First-principles data

An In atom (bonded to 6 O; 3.04 Å from the defect) at interstitial H (charge +1; as a hydroxyl; nearest metals Zn at 2.4 Å, In at 2.6 Å, In at 2.7 Å, In at 3.0 Å and In at 3.1 Å) in amorphous indium zinc oxide with an atomic In:Zn ratio of 5:1 was studied in HSE06 on r2SCAN geometries (remark: such values missed their lab check, which had only other elements; a learned potential made the glass), where its C_Q(¹¹⁵In) equals 146 MHz. Within LAK on r2SCAN geometries, an In atom (bonded to 6 O; 2.94 Å from the defect) at interstitial H (charge -1; as H on metal; nearest metals In at 1.7 Å, In at 2.2 Å, In at 2.6 Å, In at 2.8 Å and In at 2.9 Å) in In2O3 with an amorphous structure (remark: such values missed their lab check, which had only other elements; a learned potential made the glass; usually not the lowest form at this charge) is found to have a C_Q(¹¹⁵In) of -128 MHz. An In atom (bonded to 5 O at 2.06 to 2.21 Å) in amorphous indium zinc oxide with an atomic In:Zn ratio of 2:1 (pristine structure from quench run 3) was studied in r2SCAN with semicore states (remark: such values missed their lab check, which had only other elements; a learned potential made the glass; the sign means little, as η is near 1), where its C_Q(¹¹⁵In) equals 115 MHz. Within HSE06 on r2SCAN geometries, an In atom (bonded to 5 O and 1 H; to 6 O without the defect; 2.33 Å from the defect) at an O vacancy holding one H (charge +1; as H on metal; the missing O was bonded to 4 In; nearest metals In at 2.0 Å, In at 2.3 Å, In at 2.4 Å, In at 2.5 Å and In at 3.3 Å) in amorphous indium gallium oxide with an atomic In:Ga ratio of 2:1 (remark: such values missed their lab check, which had only other elements; a learned potential made the glass; includes a lasting rearrangement of the glass) is found to have a C_Q(¹¹⁵In) of -295 MHz. Within DFT (r2SCAN), an In atom (bonded to 6 O; 3.87 Å from the defect) at interstitial H (charge -1; as a hydroxyl; nearest metals Ga at 2.4 Å, In at 2.8 Å, In at 3.0 Å, In at 3.2 Å and Ga at 3.2 Å) in amorphous In-Ga-Zn oxide (In:Ga:Zn = 3:2:1) (remark: such values missed their lab check, which had only other elements; a learned potential made the glass; it may ionize in a larger cell; metals trap two of the electrons, and in HSE06 such forms are almost never as stable as charge +1; includes a lasting rearrangement of the glass) is found to have a C_Q(¹¹⁵In) of 189 MHz and a quadrupolar asymmetry parameter ηQ of 0.22. Within r2SCAN with semicore states, an In atom (bonded to 5 O at 2.08 to 2.25 Å) in amorphous indium zinc oxide with an atomic In:Zn ratio of 1:2 (pristine structure from quench run 5) (remark: such values missed their lab check, which had only other elements; a learned potential made the glass) is found to have a C_Q(¹¹⁵In) of 281 MHz. Within HSE06 on r2SCAN geometries, an In atom (with a share of the trapped electrons; neighbours O at 2.16, 2.23 and 2.29 Å; nearest metal Zn at 2.89 Å; 2.73 Å from the defect) at interstitial H (charge -1; as a hydroxyl; nearest metals Zn at 2.5 Å, Zn at 2.6 Å, Ga at 2.7 Å, In at 2.7 Å and In at 2.8 Å) in In-Ga-Zn oxide (amorphous, 5:1:6 metal atomic ratio) (remark: such values missed their lab check, which had only other elements; a learned potential made the glass; it may ionize in a larger cell; metals trap two of the electrons, and in HSE06 such forms are almost never as stable as charge +1; includes a lasting rearrangement of the glass; the sign means little, as η is near 1) is found to have a C_Q(¹¹⁵In) of 251 MHz and a quadrupolar asymmetry parameter ηQ of 0.90. An In atom (bonded to 5 O; 3.88 Å from the defect) at interstitial H (charge -1; as H on metal; nearest metals Zn at 1.8 Å, In at 1.9 Å, In at 2.9 Å, In at 3.3 Å and In at 3.4 Å) in amorphous In-Ga-Zn oxide (In:Ga:Zn = 10:1:1) was studied in HSE06 on r2SCAN geometries (remark: such values missed their lab check, which had only other elements; a learned potential made the glass; the structure isn't a minimum in HSE06; usually not the lowest form at this charge), where its C_Q(¹¹⁵In) equals 196 MHz. Within HSE06 on r2SCAN geometries, an In atom (bonded to 5 O; 3.16 Å from the defect) at an O vacancy (charge +2; the missing O was bonded to 3 In; nearest metals In at 2.4 Å, In at 2.5 Å, In at 3.0 Å, Zn at 3.1 Å and In at 3.2 Å) in In-Ga-Zn oxide (amorphous, 3:1:1 metal atomic ratio) (remark: such values missed their lab check, which had only other elements; a learned potential made the glass) is found to have a C_Q(¹¹⁵In) of -172 MHz. An In atom (bonded to 5 O; 3.67 Å from the defect) at interstitial H (charge -1; as H on metal; nearest metals In at 1.8 Å, Ga at 1.9 Å, Zn at 2.5 Å, Zn at 3.2 Å and In at 3.3 Å) in In-Ga-Zn oxide (amorphous, 2:1:3 metal atomic ratio) was studied in DFT (r2SCAN) (remark: such values missed their lab check, which had only other elements; a learned potential made the glass; usually not the lowest form at this charge; includes a lasting rearrangement of the glass), where its C_Q(¹¹⁵In) equals -117 MHz and its quadrupolar asymmetry parameter ηQ equals 0.10. Within LAK on r2SCAN geometries, an In atom (bonded to 4 O and 1 H; to 4 O without the defect; 1.94 Å from the defect) at an O vacancy holding one H (charge +1; as H on metal; the missing O was bonded to 2 In and 1 Ga; nearest metals In at 2.0 Å, Ga at 2.0 Å, In at 2.1 Å, Ga at 3.2 Å and Zn at 3.6 Å) in In-Ga-Zn oxide (amorphous, 2:1:2 metal atomic ratio) (remark: such values missed their lab check, which had only other elements; a learned potential made the glass; includes a lasting rearrangement of the glass) is found to have a C_Q(¹¹⁵In) of 268 MHz. Within LAK on r2SCAN geometries, an In atom (bonded to 7 O at 2.08 to 2.38 Å) in amorphous In-Ga oxide (In:Ga = 1:1) (defect-free, quenched sample 8) (remark: such values missed their lab check, which had only other elements; a learned potential made the glass) is found to have a C_Q(¹¹⁵In) of -158 MHz. Within DFT (r2SCAN), an In atom (bonded to 6 O; 3.59 Å from the defect) at an O vacancy with one H 2.3 Å away (charge -1; as H on metal; the missing O was bonded to 4 In; the metals nearest to the vacant site are Ga at 1.6 Å, In at 2.2 Å, In at 2.3 Å, In at 2.6 Å and In at 3.7 Å) in amorphous indium gallium oxide with an atomic In:Ga ratio of 3:1 (remark: such values missed their lab check, which had only other elements; a learned potential made the glass; it may ionize in a larger cell; metals trap two of the electrons, and in HSE06 such forms are almost never as stable as charge +1) is found to have a C_Q(¹¹⁵In) of 271 MHz and a quadrupolar asymmetry parameter ηQ of 0.48. Within DFT (r2SCAN), an In atom (bonded to 5 O; 3.99 Å from the defect) (the lower in coupling of 2 such) at an O vacancy holding two H (charge 0; as two H on metals; the missing O was bonded to 2 In and 2 Zn; nearest metals In at 2.1 Å, Zn at 2.3 Å, In at 2.4 Å, Zn at 2.6 Å and Zn at 3.7 Å) in amorphous In-Ga-Zn oxide (In:Ga:Zn = 5:1:3) (remark: such values missed their lab check, which had only other elements; a learned potential made the glass) is found to have a C_Q(¹¹⁵In) of -162 MHz and a quadrupolar asymmetry parameter ηQ of 0.77.